| compound | symmetry | case | functional | remark | result |
|---|---|---|---|---|---|
| low-density a-InGaZnO₄ model with ρ = 4.75 g·cm⁻³ | - | In atom (bonded to 4 O; 3.74 Å from the defect) at two interstitial H from a split H2 (charge 0; as one H on metal and a hydroxyl; the metals nearest to either H are Zn at 1.9 Å, In at 1.9 Å, Ga at 2.4 Å, In at 2.5 Å and Zn at 3.2 Å) | DFT (r2SCAN) | such values missed their lab check, which had only other elements; a learned potential made the glass | quadrupole coupling C_Q of ¹¹⁵In 344 MHz; field-gradient asymmetry η 0.62 |
| Pca2_1 ZrO₂ (010) slab in vacuum (6 cation layers) | - | polar axis c, 2×1 cell, bare, doped with 1 Al for Zr and 1 interstitial H per 54 Å² cell, dopants in the middle layers | r2SCAN+rVV10 | not checked against measurements | mean effective coordination number of Al 4.9; mean bond length of Al 1.868 Å; mean Bader charge of Al 2.50 e; shortest distance from Al to H 2.19 Å; mean change in the bond vectors far from the dopants 0.13 Å |
| hydroxylated m-HfO₂(-111) with 2.3 terminal and 2.3 bridging OH groups per nm² | - | band of the bend of OH bonded to two Hf (the lower in wavenumber of 2 such; 2 modes per cell) at the reacting site before the step O-H* + Si2Cl6 → O-Si(SiCl3)Cl2* + HCl (SiCl3 = trichlorosilyl), 1.3 nm² cell | rev-vdW-DF2 | such values missed their lab check in r2SCAN+rVV10 | harmonic wavenumber (intensity-weighted mean) 939 cm-1 |
| amorphous-phase In₂O₃ | - | O atom (bonded to 3 In; 3.37 Å from the defect) at an O vacancy (charge 0; the missing O was bonded to 4 In; nearest metals In at 1.7 Å, In at 2.2 Å, In at 2.3 Å, In at 2.6 Å and In at 3.8 Å) | DFT (r2SCAN) | not checked against measurements; a learned potential made the glass; it may ionize in a larger cell; includes a lasting rearrangement of the glass; with the core hole its sign may differ | initial-state O 1s binding-energy shift (relative to its element's mean in the defect-free film) -0.33 eV; initial-state O 1s binding-energy shift (relative to the same atom without the defect) -0.05 eV |
| HCOOH* dissociation to HCO* + OH* on Mo(110) with 2.3 acac/nm² preadsorbed | - | 1.75 nm² cell, acac: acetylacetonate | harmonic transition-state theory on optB88-vdW//rev-vdW-DF2 | the same calculation in rev-vdW-DF2 missed its lab check on clean surfaces' barriers; the layer has a lower arrangement that the search missed | log10 of the forward rate constant in s⁻¹ (200 °C) 7.2; log10 of the forward rate constant in s⁻¹ (300 °C) 8.2; log10 of the forward rate constant in s⁻¹ (400 °C) 9.0 |
| splitting of surface-bound SiH₃N(CH₃)₂ into adsorbed SiH₂N(CH₃)₂ and one hydrogen adatom on the silicon-terminated (111) face of CoSi₂ precovered with 9.0 chlorine atoms per square nanometer | - | 1.12 nm² cell | harmonic transition-state theory on RPBE//rev-vdW-DF2 | the surface itself rearranges; the layer rearranges into a higher form than its reference, and a lower one may exist; may include a further rebuilding of the surface; may be too fast, as any rise to the separated fragments isn't counted | log10 of the reaction probability per collision from the gas (300 °C, if the layer doesn't block it) -22.9 |
| cubic BAs | - | substitutional Ti impurity at the B site, net spin 1 μB at charge 0 and 2 μB at charge -1 | DFT (r2SCAN) | such values missed their lab check | emission width at 0 K (electron capture at charge 0) 0.07 eV; emission width at 0 K (hole capture at charge -1) 0.07 eV |
| (CH₃)₂NNH₂ on the Ru(0001) surface at a p-cymene precoverage of 0.6 molecules nm⁻² | - | 1.59 nm² cell, cymene: p-cymene | optB88-vdW//rev-vdW-DF2 | the same calculation in rev-vdW-DF2 missed its lab check on clean surfaces | adsorption energy (negative if bound) -1.56 eV |
| (0001) surface of β-Si₃N₄ bearing 6.0 NH₂ and 6.0 NH per square nanometer | - | band of the antisymmetric N-H stretch of NH2 bonded to Hf (the lower in wavenumber of 2 such; one mode per cell) at the reacting site before the step N-HfCl(NH2)2* + NH3 → N-Hf(NH2)3* + HCl (earlier: HfCl4 binds at N-H and loses Cl as HCl, then NH3 replaces the grafted group's Cl with NH2, releasing HCl (twice)), 1.5 nm² cell | r2SCAN+rVV10 | not checked against measurements | infrared intensity (per cell, field normal to the surface) 0.1 km/mol |
| AlCo | #221 | in shear on (110) along [001], other stresses relaxed | DFT (PBEsol) | the same calculation in r2SCAN missed its lab check | ideal shear strength (first peak of the true stress) 22.8 GPa |
| amorphous mixed oxide of indium, gallium and zinc in the atomic proportions 1:3:2 | - | O atom (bonded to 2 Ga and 1 Zn at 1.84 to 1.94 Å), defect-free, quenched sample 8 | r2SCAN with semicore states | such values missed their lab check; a learned potential made the glass | quadrupole coupling C_Q of ¹⁷O 6.00 MHz |
| B1 MgO | - | substitutional N impurity at the O site complexed with a substitutional N impurity at the O site, charge +3, spin 1/2, about C2v symmetry, nucleus: Mg with 5 O at 1.97 to 2.13 Å and 1 N at 2.17 Å, 2.17 Å from the atom with the most spin, mean of 2 alike | PBEsol on HSE06 geometries | - | quadrupole coupling eQVzz/h of ²⁵Mg 1.55 MHz; net spin on the atom (in its Voronoi cell) 0.023 electrons |
| monoclinic ZrO2 | P21/c | C on O's site, on the O site with 3 Zr neighbours at a mean 2.09 Å, net spin 0 μB at charge +6 and 1 μB at charge +5 | hybrid DFT (HSE06) | it has rearranged away from the named sites; one charge is never the lowest (negative U); an unsure charge correction | mass-weighted displacement ΔQ between the charge states (+6/+5) 2.56 amu^½ Å; largest displacement of an atom between the charge states (+6/+5) 0.25 Å |
| unmodified platinum (111) | - | ordered monolayer of the carboxylic acid C3H6O2 (R-COOH → RCOO* + ½ H2, R = ethyl), 5 molecules per nm², 1 per cell | r2SCAN+rVV10 on rev-vdW-DF2 geometries | this kind of calculation missed its lab check; such changes were mostly too negative | change in work function on coating -2.17 eV |
| amorphous gallium zinc oxide with an atomic Ga:Zn ratio of 5:1 | - | Ga atom (bonded to 4 O at 1.83 to 1.87 Å), defect-free, quenched sample 6 | r2SCAN with semicore states | such values missed their lab check; a learned potential made the glass | quadrupole coupling C_Q of ⁷¹Ga -13.2 MHz |
| Rh | #225 | C interstitial complexed with the vacancy | r2SCAN + defect scattering theory | - | residual resistivity in the dilute limit 4.18 μΩ cm per at.% |
| 2-atom Nb cluster on θ-TaN(0001) with a full layer of NH in the sites of the next N | - | lowest form found, unreacted with the surface | RPBE | the same calculation in r2SCAN+rVV10 missed its lab check; rests on an intact structure that is metastable against reacting with the surface; an idealized termination | binding energy per atom against isolated adatoms (positive if bound) -0.25 eV; energy to detach one atom as an isolated adatom -0.49 eV; energy per atom relative to the bulk metal 2.22 eV; binding energy per atom against free atoms (positive if bound) 4.16 eV |
| zinc-blende GaAs | F-43m | Si on As's site next to Si on As's site, charge -1, spin 1/2, about C2v symmetry, nucleus: Ga with 1 Si at 2.41 Å and 3 As at 2.46 to 2.49 Å, 2.41 Å from the atom with the most spin, mean of 2 alike | DD-PBE0 on HSE06 geometries | probably depends on the cell's size; the isotropic part lacks core polarization | isotropic ⁶⁹Ga hyperfine coupling a 46.7 MHz; axial ⁶⁹Ga hyperfine coupling b (A∥ = a + 2b) 12.5 MHz |
| initially bare 4H-SiC(11-20), after adsorbing 22.4 F per nm² | - | reaction 1/2 F2(g) → F(surface), 1.07 nm² cell | HSE06//r2SCAN+rVV10 | r2SCAN+rVV10 missed its lab check on metals; a rebuilt layer, which a real surface needn't reach | mean reaction energy (from zero up to this coverage) -4.05 eV; mean reaction energy (from 18.7 per nm² up to this coverage) -3.86 eV |
| beta-Ga₂O₃ | - | substitutional Hf impurity at the Ga site complexed with a vacancy on the O sublattice, on the Ga site with 6 O neighbours at a mean 2.00 Å and the O site with 4 Ga neighbours at a mean 2.01 Å, net spin 1 μB at charge +2 and 0 μB at charge +1, in a metastable form at charge +2 and +1 | DFT (r2SCAN) | one charge is never the lowest (negative U); the pair isn't bound at some charges; this method missed its lab check | transition level above valence band (+2/+1) 1.43 eV; transition level below conduction band (+2/+1) 1.59 eV |
| WSe2 | - | recoiling Se atom, 2H polytype, bonded to 3 W, 150-atom cell at 0 K, at r2SCAN+rVV10's lattice, kicked about 3° off the line of one of its bonds, away from that neighbour, 98° from pointing at a bonded neighbour, 133° from the c axis, on a line that passes 2.3 Å from the Se atom 3.0 Å ahead, one trajectory after a recoil of 10.9 eV | HSE06 on r2SCAN geometries | not checked against measurements | potential energy over the perfect crystal's (at the trajectory's highest frame) 9.63 eV |
| the reactant complex of the gas-phase protolysis Si(CH3)2(N(CH3)2)(OH) + H2O → Si(CH3)(N(CH3)2)(OH)2 + CH4 | - | singlet | ωB97X-D3(BJ) | - | entropy at 298 K and 1 bar relative to the separated reactants -141.4 J/(mol K); total Hirshfeld charge on the first reactant's atoms 0.02 e |
| α-cristobalite SiO2(101) with 4.9 single silanols per nm² | - | reaction O-H* + AlMe2Cl → O-AlMe2* + HCl (first ligand exchange), 1.63 nm² cell | HSE06-D3(BJ)//r2SCAN+rVV10 with a ωB97M-V cluster correction | not checked against measurements | adsorption energy before reaction (negative if bound) -1.46 eV; reaction energy (from the separated reactants to the separated products) -0.82 eV; reaction energy (from the separated reactants to the adsorbed products, before desorption) -1.21 eV; desorption energy of the gaseous product 0.39 eV |
| NbC | #225 | vacancy-assisted Re migration, on Nb's site, paired with a vacancy of Nb | PBEsol on r2SCAN geometries | the same calculation in r2SCAN missed its lab check; the ideal crystal is unstable in this method | activation energy of diffusion at a fixed vacancy concentration 4.47 eV |